At the r²SCAN level, a neutral vacant As site (VAs) in Ba4Au2AsP [P2/m, #10] (32-atom cell, chemical potentials of the pure elements) shows a formation enthalpy of 2.75 eV.

According to r²SCAN, a neutral vacant Ce site (VCe) in CeCr2CSi2 [P4/mmm, #123] (24-atom cell, chemical potentials of the pure elements) has a formation enthalpy of 4.74 eV.

According to r²SCAN, a neutral vacant Sb site (VSb) (4-fold site) in LaCuPdSb2 [P4/nmm, #129] (40-atom cell, chemical potentials of the pure elements) has a formation enthalpy of 0.56 eV.

At the HSE06 level, a neutral Ge-on-Te antisite (GeTe) (site 2 of 3) in SnGeSeTe [P3m1, #156] (48-atom cell, chemical potentials of the pure elements) (remark: doubtful: it includes the strain energy of another functional's geometry) shows a formation enthalpy of 1.90 eV.

At the r²SCAN level, a neutral V vacancy in V2Fe3Ge [P63/mmc] (36-atom cell, from the pure elements) (remark: doubtful) shows a formation enthalpy of 2.24 eV.

At the AM05 level, a neutral S-on-Sn antisite (SSn) (next to 5 As and 1 S) in Sn4As3S [Cmmm, #65] (32-atom cell, chemical potentials of the pure elements) (remark: doubtful: it includes the strain energy of another functional's geometry) shows a formation enthalpy of 0.91 eV.

At the r2SCAN+rVV10 level, the neutral O self-interstitial (O_i) in HFeO2 [P1, #1] (32-atom cell, chemical potentials of the pure elements) shows a formation enthalpy of 1.69 eV.

At the r²SCAN level, a neutral In-on-Ca antisite (InCa) in CaIn2Bi [P4/mmm, #123] (32-atom cell, chemical potentials of the pure elements) shows a formation enthalpy of 2.20 eV.